* vitreous MgAl2O4, one N2 molecule, at one cell's bottleneck, in a ring of 3 Al, 2 Mg and 5 O atoms, centred 1.63 Å from the nearest atom of the undisturbed glass, closest contact N to O 2.28 Å, at the transition state: r2SCAN+rVV10 (remark: a learned potential made the glass; bonds of the glass change; a lower path may be missing) ω_harm of the guest (highest mode, fixed host) 2300 cm^-1, 2nd highest guest harmonic frequency in the frozen-host approximation 400 cm^-1, 3rd highest harmonic normal-mode frequency of the gas species with the glass network fixed 360 cm^-1, 4th highest guest harmonic frequency in the frozen-host approximation 290 cm^-1, 5th highest guest harmonic frequency in the frozen-host approximation 270 cm^-1
* vitreous GeS2, one CH4 molecule, static geometry at the minimum-energy site of one simulation cell, centre 3.81 Å from the closest atom of the guest-free glass, closest contact H···S = 3.12 Å: r2SCAN+rVV10 (remark: a learned potential made the glass) 13th highest guest harmonic frequency in the frozen-host approximation 70 cm^-1
* vitreous TiSi2O6, one Xe atom, static geometry at the minimum-energy site of one simulation cell, centre 3.06 Å from the closest atom of the guest-free glass, closest contact Xe···O = 3.22 Å: r2SCAN+rVV10 (remark: a learned potential made the glass) ω_harm of the guest (highest mode, fixed host) 80 cm^-1, 2nd highest guest harmonic frequency in the frozen-host approximation 50 cm^-1, 3rd highest harmonic normal-mode frequency of the gas species with the glass network fixed 30 cm^-1
* borosilicate glass (BSG) with 4 B atoms per 15 Si atoms (Si30B8O72 cell), one NH3 molecule, at one cell's bottleneck, in a ring of 7 Si, 1 B and 8 O atoms, centred 1.77 Å from the nearest atom of the undisturbed glass, closest contact H to O 2.14 Å, at the transition state: r2SCAN+rVV10 (remark: the glass is a bond-switching model; a lower path may be missing) 7th highest guest harmonic frequency in the frozen-host approximation 440 cm^-1, 8th highest guest harmonic frequency in the frozen-host approximation 370 cm^-1, 9th highest guest harmonic frequency in the frozen-host approximation 320 cm^-1, 10th highest guest harmonic frequency in the frozen-host approximation 250 cm^-1, 11th highest guest harmonic frequency in the frozen-host approximation 180 cm^-1